Calculated properties

At the DFT-PBE level, rhombohedral HfTi₂Ta₂N₅ [No. 160] shows an enthalpy of formation of -1.38 eV per atom.